First-principles data

## α-cristobalite SiO2(101) with 4.9 single silanols per nm², band of the bend of OH bonded to Hf (mixed with the Hf-O stretch of OH bonded to Hf; torsion of OH bonded to Si; one mode per cell) at the reacting site after the step Hf-O-H* + InMe3 → Hf-O-InMe2* + CH4 (earlier: HfCl4 binds at O-H and loses Cl as HCl, then H2O replaces the grafted group's Cl with OH, releasing HCl (three times)), 1.6 nm² cell
rev-vdW-DF2 results
remark: such values missed their lab check in r2SCAN+rVV10; the product may have lower forms
harmonic vibrational frequency: 504 cm^-1